Pt-Au-Ag compound Pt3AuAg in P-1, no. 2
functional: PBE
remark: doubtful: it includes the strain energy of another functional's geometry
alloy formation enthalpy from the C2/m parent compounds Au4Ag and Pt4Ag: 32.92 meV atom⁻¹